Computed values

TlRbI2 (R3m, rhombohedral) by r2SCAN+SOC → formation enthalpy -1.29 eV atom⁻¹
TaNbGe (Fmmm) by PET-MAD-S 1.6 (machine-learned potential) → formation enthalpy -0.39 eV atom⁻¹
TiCdNa2O4 (I-4, tetragonal) by RPA@r2SCAN → formation enthalpy -2.23 eV atom⁻¹
PdBaTe (F-43m, cubic) by PET-OMat-S (machine-learned potential) → formation enthalpy -0.99 eV atom⁻¹